With r²SCAN+rVV10, we obtain for the reaction Te-O + H2O → Te-OH + H-O of one molecule with one Te-O bond in amorphous TeO2 network (single representative site in the absence of the molecule, bond length 1.86 Å, bond angle 156° at O, nearest neighbors 4 O for the attacked Te and 2 Te for the leaving O) (remark: a learned potential made the glass) a net Bader charge of the tellurium atom under attack of 2.36 e and a net atomic charge of the leaving O from Bader analysis of -1.21 e.